monoclinic TlInF$_4$ (space group C2/c) by HSE06 => theoretical lowest direct bandgap 4.00 eV, theoretical band gap with SOC 3.95 eV, theoretical lowest direct energy gap with spin–orbit effects 3.95 eV
monoclinic Li$_2$P$_2$S$_6$ (space group C2/m) by HSE06 => theoretical lowest direct bandgap 3.24 eV, theoretical band gap with SOC 2.87 eV
mercury pyroantimonate pyrochlore by HSE06 => theoretical lowest direct bandgap 1.74 eV, theoretical band gap with SOC 1.34 eV, theoretical lowest direct energy gap with spin–orbit effects 1.52 eV
YInWO6 (space group P42nm) by HSE06 => theoretical lowest direct bandgap 3.87 eV, theoretical band gap with SOC 3.84 eV, theoretical lowest direct energy gap with spin–orbit effects 3.84 eV